At the PBEsol level, ordered Cs0.25Rb0.25Li0.5Br0.5Cl0.5 (#38) (remark: doubtful: the cell and its end members may not have kept one structure) shows an enthalpy of mixing ΔH_mix from the Amm2 end members CsRbLi2Br4 and CsRbLi2Cl4 of 17.36 meV/atom.